Calculated properties

| compound | symmetry | system | method | remark | result |
|---|---|---|---|---|---|
| Ti2CuAl | Pmmm | +1.5% shear strain between [001] and [100] | DFT-PBE | - | electronic density of states near the Fermi level (within about 0.2 eV) 1.014 states/eV per atom; strain energy per atom 0.459 meV/atom; stress in shear 0.632 GPa |
| LiGaTe2 | - | sheet | PBE+SOC | doubtful | electronic density of states near the Fermi level (within about 0.2 eV) 0.302 states/eV per atom |
| Sr2ZnReO6 | Fm-3m | - | DFT-PBE | - | electronic density of states near the Fermi level (within about 0.2 eV) 0.414 states/eV per atom; spin polarisation near the Fermi level 91.32 %; maximum local spin moment 0.750 μ_B |
| CuO | P42/mmc | - | TPSS | - | electronic density of states near the Fermi level (within about 0.2 eV) 0.542 states/eV per atom; avg. Fermi velocity v_F 3.074 10⁵ m/s |
| B20 PtAl | P213 | at 9 GPa | DFT-r2SCAN | doubtful | electronic density of states near the Fermi level (within about 0.2 eV) 0.141 states/eV per atom |
| TiNbMoSi6 | P2 | +2.4% biaxial strain in the (001) plane | DFT-PBE | - | electronic density of states near the Fermi level (within about 0.2 eV) 0.337 states/eV per atom |
| Co7GeSi | P3m1 | - | PW91 | - | electronic density of states near the Fermi level (within about 0.2 eV) 1.103 states/eV per atom; spin polarisation near the Fermi level -58.39 %; maximum local spin moment 1.584 μ_B |
| VRuSi | F-43m | on the lattice of VNiSi | DFT-PBEsol | - | electronic density of states near the Fermi level (within about 0.2 eV) 1.317 states/eV per atom; avg. Fermi velocity v_F 2.603 10⁵ m/s |
| Au3CuSn4 | P2/m | -0.8% biaxial strain in the (010) plane | PBE+D3 | - | electronic density of states near the Fermi level (within about 0.2 eV) 0.336 states/eV per atom |
| Zr3N2 | R-3c | -1.5% biaxial strain in the (10-10) plane, other dimensions held | DFT-r2SCAN | - | electronic density of states near the Fermi level (within about 0.2 eV) 0.384 states/eV per atom |
| ZrWN2 | P-3m1 | - | DFT-PBEsol | - | electronic density of states near the Fermi level (within about 0.2 eV) 0.283 states/eV per atom; avg. Fermi velocity v_F 3.963 10⁵ m/s |
| InGaSbAs | R3m | - | SCAN | - | electronic density of states near the Fermi level (within about 0.2 eV) 0.088 states/eV per atom |
| TaPbS2 | P63/mmc | - | DFT-PBEsol | doubtful | electronic density of states near the Fermi level (within about 0.2 eV) 0.362 states/eV per atom |
| ZrCuPb2 | P4/nmm | - | LAK | - | electronic density of states near the Fermi level (within about 0.2 eV) 0.486 states/eV per atom |
| NbMnSi2 | Pmn21 | - | DFT-r2SCAN | - | electronic density of states near the Fermi level (within about 0.2 eV) 0.421 states/eV per atom; spin polarisation near the Fermi level -5.80 %; maximum local spin moment 2.089 μ_B |
| WHfSe2Te2 | P-6m2 | on the lattice of WMoSe2Te2 | PBE+D3(BJ) | - | electronic density of states near the Fermi level (within about 0.2 eV) 0.684 states/eV per atom |
| RuNbO4 | Cmmm | - | DFT-PBEsol | - | electronic density of states near the Fermi level (within about 0.2 eV) 0.600 states/eV per atom; spin polarisation near the Fermi level -42.34 %; maximum local spin moment 0.575 μ_B |
| orthorhombic RuB2 | - | +2% uniaxial strain along [001] | optB88-vdW | - | electronic density of states near the Fermi level (within about 0.2 eV) 0.229 states/eV per atom; strain energy per atom 6.628 meV/atom; stress along the uniaxial loading direction (positive for tension) 11.27 GPa |
| cubic MoC | Fm-3m | at 10 GPa | DFT-PBE | - | electronic density of states near the Fermi level (within about 0.2 eV) 0.621 states/eV per atom; avg. Fermi velocity v_F 5.978 10⁵ m/s; relative enthalpy ΔH (vs. NiAs-type) 131.5 meV/atom |
| Cu4S3Se | P3m1 | - | MS2 | - | electronic density of states near the Fermi level (within about 0.2 eV) 0.829 states/eV per atom |
| RuNiCo2 | P4/mmm | at 6 GPa | vdW-DF | - | electronic density of states near the Fermi level (within about 0.2 eV) 1.672 states/eV per atom; spin polarisation near the Fermi level -14.06 %; maximum local spin moment 1.484 μ_B |
| Zr4InAlN2 | P-6m2 | +2% biaxial strain in the (0001) plane | SCAN | - | electronic density of states near the Fermi level (within about 0.2 eV) 0.376 states/eV per atom |
| Si4GeC3 | P-43m | +1% uniaxial strain along [111], other dimensions held | DFT-PBE | doubtful | electronic density of states near the Fermi level (within about 0.2 eV) 0.111 states/eV per atom |
| CrBiMoSb3 | Pm | - | DFT-r2SCAN | - | electronic density of states near the Fermi level (within about 0.2 eV) 0.343 states/eV per atom; spin polarisation near the Fermi level -56.53 %; maximum local spin moment 3.492 μ_B |
| ordered Si0.5Sn0.5 | Fm-3m | - | revTPSS | - | electronic density of states near the Fermi level (within about 0.2 eV) 0.536 states/eV per atom |
| V2MnRu | P4/mmm | - | DFT-r2SCAN | - | electronic density of states near the Fermi level (within about 0.2 eV) 0.724 states/eV per atom; avg. Fermi velocity v_F 3.260 10⁵ m/s |
| LaPd5 | P6/mmm | on the lattice of LaNi5 | DFT-PBEsol | - | electronic density of states near the Fermi level (within about 0.2 eV) 0.585 states/eV per atom |
| TaWS2Se2 | - | free-standing 2D crystal, +1% biaxial strain in its plane | DFT-PBE | - | electronic density of states near the Fermi level (within about 0.2 eV) 0.461 states/eV per atom |
| Ti2PtCo | P4/mmm | - | RPBE | - | electronic density of states near the Fermi level (within about 0.2 eV) 1.359 states/eV per atom |
| TiMoS4 | - | free-standing 2D crystal | GFN1-xTB (tight binding) | - | electronic density of states near the Fermi level (within about 0.2 eV) 0.616 states/eV per atom |
| TiMo | Pm-3m | on the lattice of WMo | DFT-PBE | - | electronic density of states near the Fermi level (within about 0.2 eV) 1.796 states/eV per atom; avg. Fermi velocity v_F 4.058 10⁵ m/s; direction-averaged Drude plasma frequency 8.277 eV; ρ × λ (directional average) 3.725 10⁻¹⁶ Ω m² |
| TaSnS2 | P63/mmc | - | DFT-PBEsol | - | electronic density of states near the Fermi level (within about 0.2 eV) 0.314 states/eV per atom |